compound & symmetry & system & theory & phonon frequency at 50% of cumulative κ$_{lat}$ (grain size 100 nm) [cm-1] & phonon frequency at 90% of cumulative κ$_{lat}$ (grain size 100 nm) [cm-1] \\
\hline
B6 O16 Si2 Sr3 & No. 2 & T/K = 600 & r²SCAN & 81 & 506 \\
Al1 As3 In2 & No. 119 & T/K = 600 & r²SCAN+rVV10 & 55 & 131 \\
Cs2Al2O(PO4)2 & P-1 & at 300 K & r²SCAN & 131 & 536 \\
orthorhombic Ca$_3$AsN & - & T/K = 600 & r²SCAN & 165 & 399 \\
Ag1 Cu1 Ga2 O4 & No. 187 & T/K = 600 & r²SCAN & 116 & 292 \\
Ba2 O6 Ru1 Sc1 & No. 225 & T/K = 600 & r²SCAN & 91 & 304 \\
Al1 P1 S1 Se3 & No. 1 & T/K = 300 & r²SCAN+rVV10 & 51 & 139 \\
Bi1 O7 Y3 & No. 2 & T/K = 600 & r²SCAN & 58 & 311 \\
SmZrF7 & P21 & at 300 K & r²SCAN & 61 & 211 \\
Ba4As2S & I-42d & at 600 K & r²SCAN+rVV10 & 34 & 91 \\
Al3 O7 P1 & No. 160 & T/K = 600 & r²SCAN & 125 & 434 \\
F9 Ni2 Ra2 Rb1 & No. 160 & T/K = 300 & r²SCAN+U & 42 & 195 \\